DFT results

Compound; Case; Functional; Remark; Quadrupole coupling C_Q of ⁷¹Ga [MHz]; Field-gradient asymmetry η
low-density non-crystalline InGaZnO4 (mass density 4.75 g/cm³); "Ga atom (with a share of the trapped electrons; neighbours O at 1.84, 1.88 and 1.88 Å; nearest metal In at 2.64 Å; 4.38 Å from the defect) at an O vacancy holding one H (charge -1; as H on metal; the missing O was bonded to 1 In, 1 Ga and 2 Zn; nearest metals Zn at 1.7 Å, Ga at 2.0 Å, Zn at 2.3 Å, In at 2.5 Å and Zn at 3.2 Å)"; r²SCAN; "such values missed their lab check; a learned potential made the glass; it may ionize in a larger cell; metals trap two of the electrons, and in HSE06 such forms are almost never as stable as charge +1"; 10.9; 0.62